Calculated properties

crystal, space group, case, functional, result, expt.
TaO2, "C2/m, #12", start: HSE06, G0W0@HSE06 with spin-orbit coupling, "energy margin of the topological classification (G0W0) 1.32 eV; E_inv (G0W0, negative for inverted bands) 1.32 eV", -
In5Ni3Zn2Li5O15, "Imm2, #44", -, r2SCAN meta-GGA, mass density 6.26 g/cm³; energy above the convex hull of competing phases 28 meV/atom; cohesive energy 4.37 eV/atom, -
ScIrTe, Pnma, -, r2SCAN+rVV10, bulk modulus B0 124 GPa, -
NiRaO3, "P6_3/mmc, #194", temperature: 300, r2SCAN meta-GGA, κL along c at room temperature (r2SCAN-BTE) 58.19 W m⁻¹ K⁻¹, -
Zn4Ge3Se10, I-42d, -, r2SCAN+rVV10, calculated energy band gap 1.56 eV, -
Cs2Zn3SnTe6, C2/c, -, r2SCAN+rVV10, bulk modulus B0 25 GPa, -
TiHf2Te2, "I4/mmm, #139", (001) surface, r2SCAN+D4, E_vac − EF 3.91 eV, -
U8TiMo2Ru, Pmmm, -, DFT-LDA, bulk modulus B0 205 GPa, -
WMo2O6, Pbcn, -, r2SCAN+U, maximum on-site magnetic moment 1.71 μ_B; μ_0M_s 0.00 T, -
AlNaK2GeS5, "P1, #1", -, r2SCAN meta-GGA, mass density 2.01 g/cm³; energy above the convex hull of competing phases 89 meV/atom; cohesive energy 3.66 eV/atom, -
Ta2Ti2GaScO12, "Cmm2, #35", (100) surface, r2SCAN meta-GGA, ionization energy 7.78 eV, -
Ru2ThP2, "P3_221, #154", temperature: 300, r2SCAN meta-GGA, κL along c at room temperature (r2SCAN-BTE) 6.68 W m⁻¹ K⁻¹, -
Bi4Y2O8Te, "P4/mmm, #123", (001) surface, r2SCAN meta-GGA, ionization energy 5.09 eV, -
Ta2O3Cl3, "Cmmm, #65", "gap: HSE06, wavelength: 605, thickness: 500", "r2SCAN with independent particles and HSE06's gap, at long wavelengths", static refractive index in the independent-particle approximation 1.94; long-wavelength birefringence in the independent-particle approximation 0.204, -
SnAl3KP4, "R3m, #160", temperature: 300, r2SCAN+rVV10, κL along c at room temperature (r2SCAN-BTE) 2.10 W m⁻¹ K⁻¹, -
SnCu2CaGeTe4, "P1, #1", -, HSE06 hybrid DFT, calculated smallest direct gap 0.48 eV, -
NiZr(BO3)2, R-3, -, r2SCAN+U, bulk modulus B0 171 GPa, -
GaCsSCl2, "Pnma, #62", -, HSE06 hybrid DFT, net magnetization 0.00 μB/atom, -
Zn3CdTe4, "P-43m, #215", (100) surface, r2SCAN meta-GGA, surface energy 0.39 J m-2, -
CuGa2AsS2, I-4m2, -, HSE06 hybrid DFT, calculated energy band gap 1.14 eV, -
TaTiYO6, "P2_1/c, #14", (10-1) surface, r2SCAN meta-GGA, surface energy 1.34 J m-2, -
TaLa3O7, "Pnma, #62", temperature: 300, Boltzmann equation in the hybrid HSE06, "mean phonon thermal conductivity at room temperature from Boltzmann transport with the HSE06 hybrid functional 2.44 W m⁻¹ K⁻¹; min. principal κL (300 K, BTE, HSE06) 2.04 W m⁻¹ K⁻¹; ratio of κL along the most conductive direction to that along the least conductive at room temperature (Boltzmann transport, HSE06) 1.47; HSE06-BTE average phonon linewidth normalized by frequency at room temperature 3.64 %; proportion of lattice thermal conductivity due to interband phonon tunnelling at room temperature (Boltzmann transport, HSE06) 25.77 %", -
Ni19Li2Si6O32, "C2/m, #12", -, r2SCAN meta-GGA, bulk modulus B0 206 GPa, -
TaCd2N3, "Cmc2_1, #36", -, HSE06 hybrid DFT, calculated smallest direct gap 2.95 eV, -
Mo6W, "R-3m, #166", -, r2SCAN+D4, bulk modulus B0 284 GPa, -
Au2Li4Te3, "P-3m1, #164", -, r2SCAN+D4, mass density 6.55 g/cm³; energy above the convex hull of competing phases 91 meV/atom, -
NaCl-type GaTe, -, -, r2SCAN+rVV10, mass density 6.63 g/cm³; energy above the convex hull of competing phases 185 meV/atom; cohesive energy 3.00 eV/atom; electronic density of states at the Fermi level N(EF) 0.36 per eV per atom, "GaTe (monoclinic, C2/m): density 5.44 g/cm³"
Ag2NdGe2, "I4/mmm, #139", -, r2SCAN meta-GGA, heat of formation -0.47 eV/atom, -
BeZr3B3N, "R3m, #160", -, r2SCAN meta-GGA, bulk modulus B0 223 GPa, -
ZnYGe, "P6_3/mmc, #194", (10-13) surface, r2SCAN meta-GGA, surface energy 1.31 J m-2, -
Pd2RbTe3, "R-3m, #166", -, r2SCAN+rVV10, bulk modulus B0 26 GPa, -
LiTi6C5O2, R-3m, -, r2SCAN meta-GGA, atomic volume 9.9 Å³/atom, -